Calculated properties

r2SCAN+rVV10 gives VCrSe4 (P-6m2, No. 187) an E_f of -0.70 eV per atom.
r²SCAN gives Bi2Zr3HfP2 (P3m1, No. 156) an E_f of -1.07 eV per atom.
r²SCAN gives BiZrHf (I4mm, No. 107) an E_f of -0.27 eV per atom.
r²SCAN gives RuHgAg2F8 (P2/m, No. 10) an E_f of -1.64 eV per atom.
r²SCAN predicts that InPdRu2Sc4 (R-3m, No. 166) has an E_f of -0.65 eV per atom.
r²SCAN predicts that IrVTi2 (Ama2, No. 40) has an E_f of -0.59 eV per atom.
r²SCAN predicts that Y2Zn3Si (Pmm2) has an E_f of -0.56 eV per atom.
r²SCAN gives Sn3InPt4Sr2 (P-4m2, No. 115) an E_f of -0.85 eV per atom.
r²SCAN predicts that Sn2Cu2Sr (I4/mmm, No. 139) has an E_f of -0.35 eV per atom.
r²SCAN predicts that Au6Pd12Zr (R-3, No. 148) has an E_f of -0.27 eV per atom.
r²SCAN gives Co4Ca3P4 (I-43m, No. 217) an E_f of -0.85 eV per atom.
r2SCAN+rVV10 gives Ba2AuO2Br (R-3m) an E_f of -2.21 eV per atom.
r²SCAN predicts that Lu2Mo2C3 (C2/m) has an E_f of -0.45 eV per atom.
r2SCAN+U predicts that V2MnO6 (C2/c, No. 15) has an E_f of -2.33 eV per atom. In the lab, V2MnO6 (C2/m) shows a formation enthalpy of -477.9 kcal/mol, or -2.303 eV/atom (298 K, calorimetry).
r2SCAN+rVV10 gives EuRbCl3 (R3c, No. 161) an E_f of -2.58 eV per atom.
r²SCAN predicts that RhRuTiMg (F-43m, No. 216) has an E_f of -0.59 eV per atom.